Computed values

| Formula | System | Method | Remark | min. O-Hf bond distance [Å] | Length of the longest oxygen–hafnium bond [Å] | Interatomic distance of the O-Mo bond (substrate to adsorbate) [Å] |
|---|---|---|---|---|---|---|
| hydroxylated monoclinic HfO2 (-111) facet with 2.3 terminal OH and 2.3 μ-OH groups per nm² | surface O atom (bonded to 3 Hf, and to Mo of the adsorbate; 1.5 Å below the adsorbate-free surface's top heavy atom) beside the adsorbed product of the step O-H* + MoO2Cl2 → O-MoO2Cl* + HCl, adsorbed at a surface density of 0.76 × 10¹⁴ per cm² | r2SCAN+rVV10 | the product may have lower forms | 2.17 | 2.23 | 2.16 |